Simulation summary

PBEsol+SOC gives BeMgPo2 [P-4m2] (remark: doubtful: it includes the strain energy of another functional's geometry) a formation energy referenced to the F-43m phases of BePo and MgPo of 52.22 meV/atom.